compound; space group; theory; thermal pressure slope ∂Pth/∂T along a at room temperature [MPa/K]; temperature derivative of thermal pressure in the b direction at room temperature [MPa/K]; c-axis thermal pressure coefficient at room temperature [MPa/K]
rhombohedral BaAl2O7B2; R32, rhombohedral; r2SCAN; -0.45; -0.45; -0.74
tetragonal Ni4YAs2; P42/mnm, tetragonal; r2SCAN; 5.7; 5.7; 6.4
chalcopyrite ZnSiAs2; -; r2SCAN; 1.6; 1.6; 1.3
HfCuSiAs; P4/nmm; r2SCAN; 4.5; 4.5; 4.0
zircon-type NbBO4; -; r2SCAN; 2.6; 2.6; 3.2
rhombohedral AlZnPSe; R3m, rhombohedral; r2SCAN; 1.3; 1.3; 1.4
olivine Mg2SiO4; -; r2SCAN; 3.2; 3.6; 3.7
Y3GaO6; Cmc21; r2SCAN; 3.6; 3.5; 3.6